Within GGA-PBE, the point defect Hf_{Zr} in SrZrO3 (No. 74) (substituted fraction x = 1/6) is found to have a lattice constant a of 5.860 Å, a lattice constant b of 8.226 Å, a lattice constant c of 5.866 Å, a mean distance from the doped site to its 6 nearest neighbours of 2.099 Å and a change in volume per atom of -0.222 %.
Within GGA-PBE, Ta2AsP (P-6m2) is found to have a lattice constant a of 3.366 Å, a lattice constant c of 6.832 Å, a density of 11.59 g/cm³, a mean distance to the nearest neighbour of 2.563 Å and a shortest distance between two atoms of 2.539 Å.